Simulation summary

Within HSE06+D3, monoclinic WCl₃Br in C2/m, monoclinic (P = 2 GPa) is found to have a calculated energy gap of 1.0 eV.
Within LDA, orthorhombic VRuCoNi in Pmmm, orthorhombic is found to have a mean density of states in a window of roughly ±0.2 eV centred on EF of 1.072 states/eV per atom, a mean Fermi speed of 2.555 10⁵ m/s, a spin polarization P close to the Fermi level of 4.59 % and a maximum site-projected spin moment of 0.340 μB.
tetragonal FeCo₂Pt in P4/mmm, tetragonal was studied in MACE-MPA-0 (machine-learned potential), where its lowest optical-branch frequency at the BZ center (negative for an imaginary mode) equals 117.6 cm^-1.
Within r²SCAN, trigonal CaYZn₂Ga₂ in P-3m1, trigonal is found to have a cell volume per atom of 21 Å^3/atom.